r²SCAN+rVV10 predicts that MoTiN2 (space group P-6m2) has an average DOS within approximately ±0.4 eV of the Fermi level of 0.473 states/eV per atom.
vdW-DF-cx gives Ta4CN (space group P-3m1) an average DOS within approximately ±0.4 eV of the Fermi level of 0.351 states/eV per atom.
revTPSS predicts that a neutral B monovacancy (VB) (site 2 of 2) in AlTaB4 (space group Pmmm) (24-site supercell) has an average DOS within approximately ±0.4 eV of the Fermi level of 0.179 states/eV per atom.
DFT (PBEsol) gives a Cd-on-Al substitution (CdAl) (next to 8 Al and 4 Ga) in AlGa (space group Pm) (site fraction 1/16) (remark: doubtful) an average DOS within approximately ±0.4 eV of the Fermi level of 0.338 states/eV per atom.
r²SCAN+rVV10 gives 1T-TaSe2 (space group P-3m1) (at a (0001) biaxial strain of -3%) an average DOS within approximately ±0.4 eV of the Fermi level of 0.423 states/eV per atom.
DFT (PBE) gives a Cu-on-Co substitution (CuCo) in NiPtCoFe (space group Pmmm) (25% Cu doping) an average DOS within approximately ±0.4 eV of the Fermi level of 0.738 states/eV per atom, a near-EF spin polarization of -45.35 %, a net magnetic moment of the simulation cell (spin only) of 21.01 Bohr magnetons and a largest atomic spin magnetic moment of 2.977 Bohr magnetons.
rSCAN gives AuLi3 (space group Fm-3m) an average DOS within approximately ±0.4 eV of the Fermi level of 0.314 states/eV per atom.
r2SCAN meta-GGA predicts that a neutral W vacancy (14-fold site) in NbW2Mo2 (space group I4mm) (25-atom cell) has an average DOS within approximately ±0.4 eV of the Fermi level of 0.577 states/eV per atom.